formula & symmetry & system & method & remark & result \\
\hline
In₄NP₂Sb & P4̄m2, No. 115 & - & PBE & doubtful & density of states within about 0.4 eV of the Fermi level 0.135 states/eV per atom \\
AuGe₂PtZn₂ & R3m, No. 160 & - & PBE & - & density of states within about 0.4 eV of the Fermi level 0.368 states/eV per atom \\
Al₄Eu & I4/mmm, No. 139 & - & PBE & doubtful & density of states within about 0.2 eV of the Fermi level 0.399 states/eV per atom; spin polarisation near the Fermi level 31.38 % \\
AsBi₂Ga₃ & Imm2, No. 44 & (010) facet, t_film = 19.4 Å & PBE & doubtful: it includes the strain energy of another functional's geometry & surface energy 0.30 J/m2 \\
GeN₈Si₃Sn₂ & Pm, No. 6 & neutral N vacancy defect (site 8 of 8), calculated in a cell of 28 atoms & PBE & - & mean outward shift of the defect site's first shell of neighbours -0.013 Å; largest shift of a host atom 0.145 Å \\
I₂NbSe₁₆Ta₃ & F222, No. 22 & - & PBE & doubtful: it includes the strain energy of another functional's geometry & energy of mixing from Ta2Se8I and Nb2Se8I in the I422 structure -0.849 meV/atom \\
In₄STe₃ & - & ultrathin sheet & HSE06@PBE & doubtful & electron affinity 3.47 eV \\
Sn2GeW3O15 & Cm & - & SevenNet-l3i5 (machine-learned potential) & - & shear modulus (Hill average) 49.11 GPa; Young's modulus (Hill average) 132.2 GPa; highest zone-centre vibration of the computed cell 926.7 cm⁻¹; Poisson's ratio (Hill average) 0.346; longitudinal speed of sound in a polycrystal 5.520 km/s; transverse speed of sound in a polycrystal 2.677 km/s \\